{"formula": "trigonal GaAlPAs", "sg": "P3m1", "case": "(11-20) surface plane, 3.9 Å thick", "xc": "PBEsol", "surface energy per unit area [J/m²]": 0.6}
{"formula": "Fe3Co", "sg": "Cmmm", "case": "(010) surface, 4.0 Å film", "xc": "PBEsol", "surface energy per unit area [J/m²]": 2.7}
{"formula": "rhombohedral PbCdSeTe", "sg": "R3m", "case": "(11-20) surface plane, 8.7 Å thick", "xc": "PBE", "surface energy per unit area [J/m²]": 0.1}
{"formula": "CaZn2AsSb", "sg": "P3m1", "case": "(11-20) surface, 6.4 Å film", "xc": "r2SCAN", "remark": "doubtful: it includes the strain energy of another functional's geometry", "surface energy per unit area [J/m²]": 0.6}
{"formula": "trigonal SrAs2O6", "sg": "P-31m", "case": "(11-20) surface plane, 9.8 Å thick", "xc": "PBE", "remark": "doubtful: it includes the strain energy of another functional's geometry", "surface energy per unit area [J/m²]": 0.7}
{"formula": "GaAlAs2", "sg": "P3m1", "case": "(11-20) surface, 10.1 Å film", "xc": "MACE-MPA-0+D3(BJ) (machine-learned potential)", "surface energy per unit area [J/m²]": 0.8}
{"formula": "rhombohedral InGaO3", "sg": "R-3", "case": "(0001) surface plane, 9.4 Å thick", "xc": "PBEsol", "surface energy per unit area [J/m²]": 1.2}
{"formula": "rhombohedral AgAl", "sg": "R-3m", "case": "(11-20) surface plane, 5.9 Å thick", "xc": "optB88-vdW", "remark": "doubtful: it includes the strain energy of another functional's geometry", "surface energy per unit area [J/m²]": 0.9}
{"formula": "cubic RuGe", "sg": "Pm-3m", "case": "(110) surface plane, 17.2 Å thick", "xc": "PET-OMat-S (machine-learned potential)", "surface energy per unit area [J/m²]": 1.2}
{"formula": "alpha-quartz SiO2", "sg": "P3221", "case": "(0001) surface, 5.5 Å film", "xc": "MACE-MPA-0 (machine-learned potential)", "surface energy per unit area [J/m²]": 2.2, "observed": "SiO2 (quartz, P3121): mean surface energy = 0.78 J/m² (powder)"}
{"formula": "orthorhombic W2Co2BAs", "sg": "Pmn2_1", "case": "(100) surface plane, 6.8 Å thick", "xc": "MACE-MPA-0 (machine-learned potential)", "surface energy per unit area [J/m²]": 2.5}
{"formula": "rhombohedral C4Si", "sg": "R-3m", "case": "(10-11) surface plane, 9.5 Å thick", "xc": "Tersoff (force field)", "surface energy per unit area [J/m²]": 1.8}